According to HISS, an interstitial H2 molecule in amorphous In-Zn oxide (In:Zn = 2:1) (mean over sites beside voids) (remark: a learned potential made the glass; not checked against measurements; only 4 of 8 sites gave a value) has a lowest single-hop barrier (charge 0, from one H on metal and a hydroxyl to H2) of 0.77 eV, a lowest single-hop barrier (charge 0, from H2 to one H on metal and a hydroxyl) of 0.61 eV and a lowest single-hop barrier (charge 0, H2 moves to another place) of 0.88 eV.
At the r2SCAN+rVV10 level, the reaction GaCl3(g) → GaCl2* + Cl* (dissociative adsorption; GaCl2 goes to the Si rest atom and Cl to the Si adatom) at an adatom and the nearest rest atom (bare Si and bare Si) on clean Si(111)-2×2 with adatoms (1.54 nm² cell) shows a length of the new Ga-Si bond in the product of 2.37 Å and a length of the new Cl-Si bond in the product of 2.07 Å.
According to LC-ωPBE-D3(BJ)/SMD//B3LYP-D4 with no outer waters, the aqueous conversion of [Sn(C6H4O2)(H2O)2] (distorted seesaw, singlet, ligand bound by 2 phenolic O) to [Sn(C6H4O2)] (bent, singlet, ligand bound by 2 phenolic O) (balanced by liquid water; ligand, in any protonation state: catecholate) (remark: not checked against measurements) has a standard Gibbs energy change at 25 °C of 8.1 kJ/mol.
According to r²SCAN, an Ag dopant on a Ga site in GaAs (remark: this charge state isn't settled) has a distance from the Ag atom to its nearest neighbour, As (charge 0) of 2.51 Å and a displacement of the Ag atom from the lattice site (charge 0) of 0.02 Å.
According to r2SCAN+rVV10, Y-doped ferroelectric orthorhombic ZrO2 (Pca2_1, 12.5% of cation sites) with charge-compensating vacancies on 3.12% of the O sites and the dopants successively filling adjacent cation planes perpendicular to the a axis (uniform P → −P switching, O through the cation planes via Pbcm, unstressed Zr28Y4O62 cell) (remark: this method missed its lab check; the polar phase is strongly distorted; includes an atom's hop to another site; real films switch at far lower fields) has an intrinsic coercive field from the path's steepest slope (forward) of 17.4 MV/cm and an intrinsic coercive field from the path's steepest slope (backward) of 16.1 MV/cm.
According to harmonic transition-state theory on optB88-vdW//rev-vdW-DF2, the reaction Ru(tmm)(CO)3* → Ru(CH2C(CH)CH2)(CO)3* + H* on Ru(0001) precovered with 10.1 H per nm² (1.59 nm² cell, tmm: trimethylenemethane) (remark: the same calculation in rev-vdW-DF2 missed its lab check on clean surfaces' barriers; the search may have missed a lower arrangement of the layer; may be too fast, as any rise to the separated fragments isn't counted) has a log10 of the reaction probability per collision from the gas (300 °C, if the layer doesn't block it) of 0.0.
According to r²SCAN, an O atom (bonded to 3 In; 2.97 Å from the defect) at interstitial H (charge -1; as a hydroxyl; nearest metals In at 2.6 Å, In at 2.6 Å, In at 2.7 Å, Ga at 2.8 Å and In at 2.8 Å) in amorphous mixed oxide of indium, gallium and zinc in the atomic proportions 2:2:1 (remark: not checked against measurements; a learned potential made the glass; it may ionize in a larger cell; metals trap two of the electrons, and in HSE06 such forms are almost never as stable as charge +1; without the cell's charged background, about 0.2 eV higher per unit of positive charge; with the core hole its sign may differ) has an initial-state O 1s binding-energy shift (relative to its element's mean in the defect-free film) of -0.27 eV and an initial-state O 1s binding-energy shift (relative to the same atom without the defect) of -0.04 eV.
According to B3LYP-D4/C-PCM, the second transition state in the aqueous cleavage of the Si-O bond of SiH-O at a corner of the cage Si4O6, whose other corners bear H (a cluster model of hydrogen silsesquioxane) by HF with H3O⁺ (3 further explicit waters, etchant at 1 mol/L, its parts already together, associative path; at this point: Si-O breaks and 2 H transfers) has a Si-O distance (bond to the leaving group) of 2.025 Å and a magnitude of the imaginary frequency of 274 cm-1.